First-principles data

hybrid DFT (HSE06) predicts that cubic Gd3InO6 (#206) has a calculated minimum vertical gap between the valence and conduction bands of 3.71 eV and a calculated band gap with SOC of 3.62 eV.

TASK gives orthorhombic CsCuO (#63) a calculated difference between the minimum direct gap and the fundamental gap with the TASK functional of 0.00 eV.

DFT (r2SCAN) predicts that the (10-1) surface plane of monoclinic Zr6C5 (#12) has a surface energy per unit area of 1.8 J/m².

Boltzmann equation in r2SCAN+rVV10 predicts that rhombohedral CdZnTeS (#160) has a proportion of κ_L due to wave-like phonon tunnelling at 300 K (Boltzmann equation, r2SCAN) of 0.54 %, a highest-to-lowest directional ratio of lattice thermal conductivity κ_l at 300 K obtained by solving the BTE with r2SCAN force constants of 1.41, a lowest directional κ_L at 300 K (r2SCAN, phonon BTE) of 8.01 W/m-K, a mean phonon Γ/ω at 300 K (r2SCAN BTE) of 1.06 % and a direction-averaged lattice thermal conductivity κ_L at 300 K from dispersion-corrected r2SCAN of 10.18 W/m-K.

DFT (r2SCAN) gives the (14-50) surface plane of rhombohedral LiMg6 (#148) a surface energy per unit area of 0.7 J/m².

HSEsol, of the electrons alone, at long wavelengths gives Sn2MoO6 (P42/mnm) a birefringence magnitude of 0.142 and a refractive index n of 2.171.

Boltzmann equation in r2SCAN predicts that GdAuTe2 (P-421m) has a mean relative phonon linewidth at 300 K (r2SCAN) of 35.9 %.

DFT (r2SCAN) predicts that tetragonal HfZrTi2Sb2 (#107) (remark: the magnetic order is undecided) has a highest magnetic moment on any atom of 0.49 μB, a magnetization of 0.00 T, a magnitude of the spin polarisation of the Fermi-level density of states of 0.00 % and a lowest energy among non-FM spin configurations, referenced to FM of -4 meV per magnetic atom.